Calculated properties

r²SCAN predicts that ScCaF₅ [#71] has an incompressibility of 76 GPa.